Task: estimate the PBEsol result for AlC<sub>2</sub>V<sub>3</sub> (space group #194).
Answer: density of states within about 0.4 eV of the Fermi level 0.499 states/eV per atom

Task: estimate the HSE06 result for a lanthanum substitutional on strontium in AsRhSr (space group #194) (1 in every 8 substituted).
Answer: density of states within about 0.4 eV of the Fermi level 0.615 states/eV per atom

Q: What does HSE06 give for a zirconium substitutional on calcium in Ca<sub>2</sub>In<sub>3</sub>Rh (space group #166) (1 in every 8 substituted)?
A: The density of states within about 0.4 eV of the Fermi level is 0.409 states/eV per atom.

Q: What does HSE06 give for Cu<sub>4</sub>RhSc (space group #216)?
A: The density of states within about 0.4 eV of the Fermi level is 0.483 states/eV per atom.

Task: estimate the HSE12s result for B substituting for C in Ti2RhC (space group R-3m) (1 in 7).
Answer: density of states within about 0.4 eV of the Fermi level 0.511 states/eV per atom

Task: estimate the PBEsol result for NiSc<sub>2</sub>Zn (space group #123).
Answer: density of states within about 0.4 eV of the Fermi level 0.711 states/eV per atom

Q: What does HSE06 give for C<sub>2</sub>HfN<sub>3</sub>Ti<sub>4</sub> (space group #12)?
A: The density of states within about 0.4 eV of the Fermi level is 0.256 states/eV per atom.

Q: What does LAK give for Pb2CdHgSn4Se8 (space group P2/m)?
A: The density of states within about 0.4 eV of the Fermi level is 0.197 states/eV per atom.

Task: estimate the PBEsol+SOC result for Au<sub>2</sub>Ge<sub>2</sub>La (space group #69).
Answer: density of states within about 0.4 eV of the Fermi level 0.289 states/eV per atom

Q: What does LDA give for B<sub>3</sub>CCa<sub>4</sub>Ru<sub>4</sub> (space group #107)?
A: The density of states within about 0.4 eV of the Fermi level is 0.543 states/eV per atom.

Task: estimate the N12 result for Ag<sub>2</sub>F<sub>8</sub>RhSr (space group #10).
Answer: density of states within about 0.4 eV of the Fermi level 0.569 states/eV per atom, spin polarisation near the Fermi level -21.41 % and largest spin moment on one atom 0.314 μB

Task: estimate the r2SCAN+D3(BJ) result for a neutral titanium-on-platinum antisite (site 4 of 4) in Pt<sub>4</sub>Se<sub>8</sub>Te<sub>2</sub>Ti (space group #156) (45-atom supercell).
Answer: density of states within about 0.4 eV of the Fermi level 0.402 states/eV per atom, spin polarisation near the Fermi level 8.39 %, net spin moment of the cell 0.325 μB and largest spin moment on one atom 0.122 μB

Task: estimate the r2SCAN result for Pb<sub>3</sub>Se<sub>4</sub>Zn (space group #221) (remark: doubtful).
Answer: density of states within about 0.4 eV of the Fermi level 0.176 states/eV per atom

Task: estimate the r2SCAN+D3(BJ)-ATM result for an arsenic substitutional on carbon in CGe<sub>5</sub>Si<sub>2</sub> (space group #35) (1 in every 4 substituted).
Answer: density of states within about 0.4 eV of the Fermi level 0.154 states/eV per atom

Q: What does r2SCAN+SOC give for neutral interstitial hydrogen in Hf<sub>6</sub>In<sub>2</sub>Pd (space group #189) (27-atom supercell)?
A: The density of states within about 0.4 eV of the Fermi level is 0.796 states/eV per atom.

Q: What does PBEsol give for In4PSb3 (space group Cm)?
A: The density of states within about 0.4 eV of the Fermi level is 0.069 states/eV per atom.

Task: estimate the r2SCAN result for a bismuth substitutional on aluminum (site 1 of 2) in D022 tantalum trialuminide (space group #139) (1 in every 27 substituted).
Answer: density of states within about 0.4 eV of the Fermi level 0.236 states/eV per atom

Task: estimate the TM result for a zinc substitutional on cobalt in inverse Heusler CoGeMn<sub>2</sub> (space group #216) (doped with 25% zinc) (remark: doubtful).
Answer: density of states within about 0.4 eV of the Fermi level 0.667 states/eV per atom, spin polarisation near the Fermi level 49.53 %, net spin moment of the cell 11.61 μB and largest spin moment on one atom 2.792 μB

Q: What does HSE06 give for a nickel substitutional on manganese in orthorhombic Al<sub>6</sub>Mn (1 in every 4 substituted)?
A: The density of states within about 0.4 eV of the Fermi level is 0.233 states/eV per atom.

Q: What does r2SCAN+SOC give for a lithium substitutional on platinum in tetragonal diplatinum silicide (1 in every 32 substituted)?
A: The density of states within about 0.4 eV of the Fermi level is 0.299 states/eV per atom.

Task: estimate the r2SCAN result for Co<sub>3</sub>FeMo (space group #1).
Answer: density of states within about 0.4 eV of the Fermi level 0.845 states/eV per atom, spin polarisation near the Fermi level -38.53 %, shear modulus (Hill average) 57.15 GPa, Young's modulus (Hill average) 156.5 GPa, largest spin moment on one atom 2.864 μB and Poisson's ratio (Hill average) 0.370

Q: What does PBEsol give for Ni substituting for Ir in Ba2Ir2BSn2 (space group C2/m) (1 in 8)?
A: The density of states within about 0.4 eV of the Fermi level is 0.470 states/eV per atom.

Task: estimate the r2SCAN result for a neutral Zn-on-Mg antisite in MgLaCuZn (space group F-43m) (32-atom cell).
Answer: density of states within about 0.4 eV of the Fermi level 0.529 states/eV per atom

Q: What does HSE06 give for a lutetium substitutional on scandium (14-fold site) in Rh<sub>4</sub>Sc<sub>3</sub>Zn (space group #166) (1 in every 12 substituted) (remark: doubtful: the k-mesh, or the interpolation on it, may be too coarse)?
A: The density of states within about 0.4 eV of the Fermi level is 0.243 states/eV per atom.